Calculated properties

cubic iron disulfide, treated as non-magnetic
functional: r2SCAN+rVV10
calculated Eg: 0.86 eV

tetragonal NbScNi2O6 [P4/nmm]
functional: r2SCAN+U
calculated Eg: 1.86 eV